Calculated properties

compound  system  functional  remark  relative energy with respect to AbbA BaaB stacking [meV per unit cell]  interlayer distance between facing atomic planes [Å]  electrostatic potential of the top vacuum region relative to the bottom one [mV]
a bilayer of GaSe-type Ga2SeTe (Se-Ga-Ga-Te from the bottom) in AbbA AccA stacking  sites lettered from the bottom, anions in capitals  LDA  not checked against measurements  67.64  3.986  635.0